{"formula": "PbSn2P3", "sg": "C2/m", "xc": "r²SCAN+rVV10", "net moment [μB/atom]": 0.00}
{"formula": "Li5AuN2", "sg": "C2/m", "xc": "DFT-r2SCAN", "net moment [μB/atom]": 0.00}
{"formula": "ScNbMo2Ga", "sg": "P4/nmm", "xc": "DFT-r2SCAN", "remark": "the magnetic order is undecided", "net moment [μB/atom]": 0.00}
{"formula": "Ca2RuH6", "sg": "Fm-3m", "xc": "DFT-r2SCAN", "net moment [μB/atom]": 0.00}
{"formula": "Na3HO", "sg": "R-3m", "xc": "rev-vdW-DF2", "net moment [μB/atom]": 0.00}
{"formula": "MgPdAl", "sg": "P-62m", "xc": "DFT-r2SCAN", "net moment [μB/atom]": 0.00}
{"formula": "Ca4Pd6Ge7", "sg": "Im-3m", "xc": "DFT-r2SCAN", "net moment [μB/atom]": 0.00}
{"formula": "Lu2AgCuTe4", "sg": "P3m1", "xc": "r²SCAN+rVV10", "net moment [μB/atom]": 0.00}
{"formula": "LiAl2Se3I", "sg": "Cm", "xc": "r²SCAN+rVV10", "net moment [μB/atom]": 0.00}
{"formula": "Cr2S3", "sg": "Immm", "xc": "r²SCAN+rVV10", "net moment [μB/atom]": 0.00}
{"formula": "K2Hf(AsO4)2", "sg": "P-3", "xc": "DFT-r2SCAN", "net moment [μB/atom]": 0.00}
{"formula": "NbTe", "sg": "P-6m2", "xc": "r²SCAN+rVV10", "net moment [μB/atom]": 0.00}
{"formula": "LiZrS2", "sg": "P-3m1", "xc": "DFT-PBEsol", "net moment [μB/atom]": 0.00}
{"formula": "CaLu2Te2Br4", "sg": "C2/m", "xc": "r²SCAN+rVV10", "net moment [μB/atom]": 0.00}
{"formula": "ScAlB4", "sg": "Immm", "xc": "DFT-r2SCAN", "net moment [μB/atom]": 0.00}
{"formula": "MgAg3", "sg": "P63/mmc", "xc": "DFT-r2SCAN", "net moment [μB/atom]": 0.00}